Computed values

* amorphous ternary oxide containing indium and zinc in a mole ratio of 1 to 3, O atom (bonded to 1 In and 3 Zn; 3.71 Å from the defect) at interstitial H (charge +1; as a hydroxyl; nearest metals Zn at 2.3 Å, In at 2.7 Å, Zn at 2.7 Å, Zn at 2.8 Å and In at 2.8 Å): HSE06 on r²SCAN geometries (remark: such values missed their lab check; a learned potential made the glass) ¹⁷O quadrupolar coupling constant C_Q 2.46 MHz
* amorphous Ga2O3, Ga atom (bonded to 4 O; 3.00 Å from the defect) at an O vacancy (charge +2; the missing O was bonded to 3 Ga; nearest metals Ga at 1.9 Å, Ga at 2.1 Å, Ga at 2.3 Å, Ga at 3.0 Å and Ga at 3.1 Å): r2SCAN meta-GGA (remark: such values missed their lab check; a learned potential made the glass; includes a lasting rearrangement of the glass) ⁷¹Ga NMR quadrupolar coupling parameter C_Q -20.1 MHz, ηQ 0.55
* amorphous InGaZnO4, In atom (bonded to 5 O; 3.82 Å from the defect) at interstitial H (charge -1; as H on metal; nearest metals Zn at 1.6 Å, Ga at 1.9 Å, Zn at 2.7 Å, Zn at 3.0 Å and Zn at 3.6 Å): r2SCAN meta-GGA (remark: not checked against measurements; a learned potential made the glass; usually not the lowest form at this charge; without the cell's charged background, about 0.2 eV higher per unit of positive charge; with the core hole its sign may differ) initial-state ΔBE(In 1s) vs. the In mean in the defect-free film -0.45 eV, initial-state indium 1s core-electron binding energy minus that of the same atom without the defect -0.04 eV
* butanal adsorbed on amorphous HfO2 with 6.7 OH per nm², coverage 0.84 per nm², intact: rev-vdW-DF2//r²SCAN+rVV10 (remark: not checked against measurements; one small patch, and a learned potential made the glass; a bond of the surface opens) adsorption energy (negative if bound) -1.02 eV
* Re(0001) with a terrace F density of 8.6 per nm², etch step *ReO3 + *F → ReO3F(g) (the Re is an adatom, and takes F from the terrace), 1.05 nm² cell: RPBE//r²SCAN+rVV10 (remark: not checked against measurements) reaction energy to the adsorbed product in its most stable configuration found -0.16 eV
* gas-phase ion-pair formation e⁻ + InMe2(NCO) → InMe2⁺ + NCO⁻ + e⁻: ωB97M-V//ωB97X-D3(BJ) (remark: not checked against measurements) thermochemical threshold at 0 K 6.51 eV
* gaseous [VI4]2: ωB97M(2)//PBE0-D3(BJ) (remark: a ground state's spin is unsure) EBS − ET (broken-symmetry singlet vs triplet) 0.5 kJ mol⁻¹
* OH-terminated anatase TiO2(001) (4.7 terminal OH nm⁻²), Ti atom (in Cl3Ti; bonded to 3 Cl, and to 2 O of the surface) of the adsorbed product of the step O-H* + TiCl4 → O-TiCl3* + HCl, coverage 0.78 per nm²: PBEsol ΔSCF on r²SCAN+rVV10 geometries (remark: its lab check passed, but had no case like this; the real surface's full reconstruction is left out; the product may have lower forms; less sure, as electrons probably drifted into a level that the hole pulls down; less sure for a transition metal in a compound) ΔBE(Ti 2p3/2) vs. the substrate peak -0.11 eV
* elementary step cyclo[CCCH(O)CHCHCH]* → cyclo[CCCCH(O)CHCH]* + H* on the Mo(321) surface: r²SCAN+rVV10//rev-vdW-DF2 (remark: not checked against measurements) reaction energy for separately adsorbed reactants and products -0.09 eV
* Cl-terminated Si(100)-(2×1) (one Cl per dimer atom), O atom (in O4Ru; bonded to Ru, and to 2 Si of the surface; O-Ru 2.17 Å, O-surface Si 1.67 to 1.68 Å; one of 2 alike) of reacted RuO4 (split into Ru (on Si) and 4 × O (on Si)), coverage 0.85 per nm²: r²SCAN on r²SCAN+rVV10 geometries (remark: other products may be lower) ground-state q_Bader(O) -1.58 e, net Bader charge of the core-ionized oxygen atom, core-hole charge included -0.97 e, Bader electrons gained by the adsorbate upon core-hole creation (overestimates the charge transfer) 0.44
* gas-phase dissociative electron attachment e⁻ + InMe2(SiH3) → InMe2 + SiH3⁻: r²SCAN-D4//ωB97X-D3(BJ) (remark: not checked against measurements) thermochemical threshold at 0 K 1.19 eV
* perovskite CaTiO3 supercell of 8 formula units with 1 Ti replaced by Al and 1 H added interstitially, lowest arrangement found, stress-free, space group P1, pseudocubic axes a ≤ b ≤ c, single domain at 0 K and fixed strain: DFT-LDA (remark: the same calculation in r2SCAN+rVV10 missed its lab check; the cell is polar, so this may be a frozen ferroelectric's response; r2SCAN+rVV10 overestimates undoped CaTiO3's permittivity) b-axis large-signal dielectric constant κ for a ±1 MV/cm field swing 88.9, electric-field-induced polarisation at 1 MV/cm along the stiffer of +b and −b 7.42 μC cm⁻², charged energy density for a b-axis field of 1 MV/cm with the dielectrically stiffer polarity 3.43 J/cm³, induced polarization along b at 1 MV/cm for the field polarity with the larger response 8.15 μC cm⁻², energy stored per unit volume in a 1 MV/cm field along the softer of the ±b directions 3.92 J/cm³
* Ti2Ga3 (P4/m), r2SCAN structure: r²SCAN + Boltzmann transport with a constant mean free path (remark: not checked against measurements) orbital contribution to the transverse MR ratio (3-axis avg., B·λ = 100 T·nm) 2.0 %, orbital contribution to the transverse MR ratio (3-axis avg., B·λ = 1000 T·nm) 56 %, ordinary (orbital) longitudinal magnetoresistance averaged over three axes at a field–mean-free-path product of 100 T nm 0.71 %, ordinary (orbital) longitudinal magnetoresistance averaged over three axes at a field–mean-free-path product of 1000 T nm 18 %
* one Ni atom on free-standing graphene with a single C vacancy, where it lands, in a periodic sheet of 71 atoms: r²SCAN+rVV10 Φ (atom side) 4.00 eV
* a-SiO2 with an OH site density of 4.1 sites/nm², reaction C6H4N3* + H2O → benzotriazole + OH* at a full inhibitor layer of benzotriazole (bound by benzotriazole + OH* → C6H4N3* + H2O; 2.1 per nm²), 1.45 nm² cell, gas at 10 Pa: transition-state theory on ωB97M-V//r²SCAN+rVV10 (remark: r2SCAN+rVV10 missed its lab check on layers' densities and losses; a higher saddle may lie on the way; one patch of a glass that a learned potential made; the slab has a lower form) log10 of the net turnover frequency in s⁻¹ at 150 °C, neglecting competing reactions -0.4, log10 of the net turnover frequency in s⁻¹ at 250 °C, neglecting competing reactions -0.2, log10 of the net turnover frequency in s⁻¹ at 350 °C, neglecting competing reactions -0.1, log10 of the net turnover frequency in s⁻¹ at 450 °C, neglecting competing reactions 0.0
* phosphosilicate glass with one P to eight Si (modelled as Si32P4O74), reaction P-O + HF → P-F + H-O of one molecule with one P-O bond, at one 1.56 Å bond picked as typical, with the attacked P bonded to 4 O, and the leaving O to 1 P and 1 Si at an angle of 143° to the bond: r²SCAN+rVV10 (remark: this method missed its lab check on reaction energies; the glass is a bond-switching model) reaction energy relative to the gas-phase molecule and the pristine glass (negative = exothermic) -0.22 eV
* Ni segregated at the fcc Cu Σ5 (210)[001] symmetric tilt GB, substituting for Cu, 7.0 solute atoms per nm²: r2SCAN meta-GGA (remark: the solute's site lies off the boundary plane) nearest-neighbour Ni–Cu spacing (minimum) 2.38 Å, Bader-analysis charge state of the nickel solute (negative = electrons gained) -0.07 e, GB expansion along the plane normal, referenced to the clean GB -0.12 Å
* gas-phase abstraction Ru(cymene)(chd) + H → Ru(cyclo[C(CH(CH3)2)CHCHC(CH2)CHCH])(chd) + H2, chd: 1,3-cyclohexadiene, cymene: p-cymene: ωB97X-D3(BJ) change in entropy from reactants to products at 298 K and 1 bar 18.1 J/(mol K), ΔZPE_rxn -9.5 kJ mol⁻¹
* ruthenium aluminide (Pm-3m), free-standing 1.47 nm diameter [100] nanowire, 38 atoms per repeat, as Al19Ru19, 300 K, current along the wire: PBEsol + non-self-consistent spin-orbit coupling on rescaled r²SCAN geometries (remark: not checked against measurements; functionals differ widely on its moments; the k-mesh may miscount a channel) ballistic quantum conductance at ΔEF = -0.2 eV 23.6 G₀, ballistic quantum conductance at ΔEF = -0.1 eV 24.2 G₀, ballistic quantum conductance at ΔEF = +0.1 eV 20.0 G₀, ballistic quantum conductance at ΔEF = +0.2 eV 20.6 G₀
* single gas-phase pair of neutral Sc and Te atoms, lowest electronic state found, relative to the separate atoms: scalar-relativistic ωB97M-V (remark: not checked against measurements) energy relative to the separated atoms at R = 0.25 Å 11137.7 eV, energy relative to the separated atoms at R = 0.3 Å 7220.9 eV, energy relative to the separated atoms at R = 0.35 Å 4870.3 eV, energy relative to the separated atoms at R = 0.4 Å 3421.3 eV, energy relative to the separated atoms at R = 0.45 Å 2489.2 eV, energy relative to the separated atoms at R = 0.5 Å 1860.3 eV
* the reactant complex of the gas-phase ligand exchange MoO2I2 + AlH(CH3)2 → MoH(O)2I + Al(CH3)2I, singlet: ωB97X-D3(BJ) ΔS with respect to the free reactants at 298 K and 1 bar -184.3 J/(mol K), Mo–Al distance for the extra bond between the two reactants 2.84 Å, Mayer bond order of the additional Mo–Al bond between the two reactants 0.18, O–Al distance for the extra bond between the two reactants 1.94 Å, Mayer bond order of the additional O–Al bond between the two reactants 0.51, sum of Hirshfeld atomic charges Σq over the fragment from reactant 1 0.09 e
* oxygen vacancy (V_O) in the vicinity of the Al2O3/Si(001) interface, 2.8 Å into the amorphous Al2O3 from interface 1, the upper (001) face of Si against Al2O3, at a site bonded to 3 Al: HISS (remark: one site in one model; shallow levels aren't counted; a nearby site is lower; a lower state of another sort isn't counted; a lower structure may be missing) thermodynamically stable charge state with the Fermi level at the Si valence band maximum 2 e, most stable charge state for a Fermi level at the Si conduction-band edge 0.00 e
* HfO2/SiO2 on Si(001), O atom (bonded to 1 Si at 1.64 Å and 1 Hf at 1.96 Å with an angle of 128°; 2.0 Å into the amorphous SiO2 from the SiO2/HfO2 interface nearest the channel's upper face) in a stack: PBEsol ΔSCF on HSE06 geometries (remark: atoms' shifts narrowly missed their lab check; one small model of the interface; a final state kept from drawing electrons into an empty level) O 1s core-level shift relative to the mean binding energy inside the amorphous SiO2 on the channel's top face -0.66 eV, O 1s initial-state shift with respect to the average binding energy in the interior of the amorphous SiO2 on top of the channel -0.14 eV, core-hole relaxation part of the O 1s chemical shift with respect to the interior average of the amorphous SiO2 on the channel's upper surface -0.52 eV
* adsorbed Si2H6 + adsorbed I → adsorbed SiH3SiH2 + adsorbed HI on Si-terminated tetragonal MoSi2(112): optB88-vdW//rev-vdW-DF2 (remark: not checked against measurements) reaction energy for separately adsorbed reactants and products 0.67 eV
* unimolecular decomposition of Si(O)H(g) to SiO(g) and H(g): PBE0-D3(BJ)//ωB97X-D3(BJ) (remark: not checked against measurements) bond dissociation energy at 0 K 1.05 eV
* amorphous phase of In-Ga-Zn-O with 2:3:1 cation stoichiometry, H atom (neighbours Zn at 1.85 Å (which has 5 O), Zn at 1.86 Å (4 O); nearest O at 2.57 and 2.58 Å) with the most spin in its sphere at interstitial H (charge 0; as H on metal; nearest metals Zn at 1.9 Å, Zn at 1.9 Å, In at 2.8 Å, In at 3.0 Å and Ga at 3.2 Å): r2SCAN meta-GGA (remark: a learned potential made the glass; this form is never the stable one in HSE06) ¹H isotropic hyperfine parameter a 746 MHz, principal hyperfine parameter Aii of ¹H (smallest in magnitude) 744 MHz, ¹H hyperfine coupling tensor principal component (intermediate in magnitude) 745 MHz, largest-magnitude principal value of the ¹H hyperfine tensor 749 MHz
* gas-phase dissociation TiCl3(SMe) → TiCl2(SMe) + Cl: B2GP-PLYP-D3(BJ)//ωB97X-D3(BJ) (remark: not checked against measurements) bond dissociation energy at 0 K 4.26 eV
* gas-phase electron-impact dissociative ionization e + RuOF2 → RuF2⁺ + O + 2e: B2GP-PLYP-D3(BJ)//ωB97X-D3(BJ) (remark: not checked against measurements) thermochemical threshold at 0 K 14.84 eV
* pristine iridium (111) substrate, C atom (in C8H13Pt; bonded to H, 2 C and Pt; one of 2 alike) of the adsorbed product of the step Pt(MeCp)Me3 → Pt(MeCp)Me2* + Me*, coverage 0.98 per nm²: RPBE ΔSCF on r²SCAN+rVV10 geometries (remark: not checked against measurements; the product may have lower forms) core-level C 1s binding-energy shift (relative to C bonded to H, 2 C and Pt in gaseous Pt(MeCp)Me3, 1.43, 1.43 and 2.33 Å from its heavy neighbours, after adding the adsorbate-free surface's work function) -0.49 eV
* ruthenium (P6_3/mmc), free-standing 1.35 nm thick (11-20) film, 10 atomic layers: r2SCAN meta-GGA (remark: this method missed its lab check on elements' work functions; magnetic here, unlike the bulk, perhaps spuriously) work function 4.39 eV
* Al2O3 (amorphous, 7.2 surface F per nm²), surface Al atom (bonded to F and 3 O; 1.6 Å below the adsorbate-free surface's top heavy atom) beside intact adsorbed EtSH, coverage 0.90 per nm²: r²SCAN on r²SCAN+rVV10 geometries (remark: one small patch, and a learned potential made the glass; the surface is metastable, as it has a lower form; a bond of the surface opens) ground-state q_Bader(Al) 2.50 e, net Bader charge of the core-ionized aluminum atom, core-hole charge included 2.95 e
* one sulfur atom on defect-free free-standing hexagonal bilayer SiO2, at the transition state for passing through: r²SCAN+rVV10 ω_max of the guest (harmonic, fixed sheet) 211 cm^-1, frozen-sheet ν̃_harm of the 2nd highest guest mode 206 cm^-1